According to DFT (PBEsol), Rh at the Pd position in LaPd2F8 in C2/m (on 1 of 6 sublattice sites) (remark: doubtful: the cells may be in different spin or electronic states, so their differences needn't come from the stated change) has a substitution energy of -0.61 eV.
At the HSE06 hybrid DFT level, the (100) surface of MgAg2SiTe4 in I-42m (12.6 Å film) shows an ionization potential of 6.00 eV.
At the HSE06 hybrid DFT level, Y5Ga4 in C2/m shows a cell volume per atom of 25.0 A^3/atom.
According to mBEEF, Re at the Al position (next to 1 N) in Al6C3N2 in R-3m (on 1 of 24 sublattice sites) (remark: doubtful: it includes the strain energy of another functional's geometry) has a substitution energy of 4.82 eV.
According to MS0, LaPtGa3 in Fmm2 has an electronic density of states near the Fermi level (within about 0.4 eV) of 0.445 states/eV per atom.
According to PET-OMat-S (machine-learned potential), the (10-11) surface of BaFe2H6 in P6/mmm (6.2 Å film) has a surface energy γ of 0.54 J m-2.
According to r2SCAN meta-GGA, the Ti2Pd3Ag (110) surface in P4/mmm (8.0-Å-thick slab) has an electronic density of states near the Fermi level (within about 0.2 eV) of 1.180 states/eV per atom.
According to MACE-MPA-0 (machine-learned potential), a neutral vacancy on the Ge sublattice (site 5 of 5) in SnGe11 in P31m (36-atom simulation cell, Ge-rich chemical potentials) has a formation energy of 2.03 eV.
According to DFT (PBEsol), La4Y2Sb3P in Amm2 has a calculated band gap of 0.00 eV.
At the vdW-DF-cx level, Cu substituting for Pd in δ-Pd2Al3 in P-3m1 (1 in 18) shows an electronic density of states near the Fermi level (within about 0.4 eV) of 0.239 states/eV per atom.
At the r2SCAN meta-GGA level, the WCrO4 (010) surface in Cmmm (10.0-Å-thick slab) (remark: not the ground state) shows a mean nearest-neighbour distance of 1.928 Å, a slab thickness between the outermost nuclei of 9.337 Å and a shortest interatomic distance of 1.892 Å.
At the r2SCAN+SOC level, Bi at the In position (4-fold site) in Pt3In7 in Im-3m (on 1 of 28 sublattice sites) (remark: doubtful: it includes the strain energy of another functional's geometry) shows a substitution energy of 1.15 eV.
At the r2SCAN+SOC level, Zr at the La position in LaPd7 in Fm-3m (on 1 of 4 sublattice sites) shows an electronic density of states near the Fermi level (within about 0.4 eV) of 0.958 states/eV per atom.
At the PET-OMat-S (machine-learned potential) level, HfZrTa2Sn2 in Fmm2 shows an incompressibility of 130 GPa.
At the DFT (PBEsol) level, Mo at the Al position in V2AlC MAX phase (on 1 of 8 sublattice sites) shows an electronic density of states near the Fermi level (within about 0.4 eV) of 0.565 states/eV per atom.
According to DFT-LDA, a neutral N interstitial in MgTa2Pd9 in P4/mmm (24-atom cell) has an electronic density of states near the Fermi level (within about 0.4 eV) of 0.328 states/eV per atom.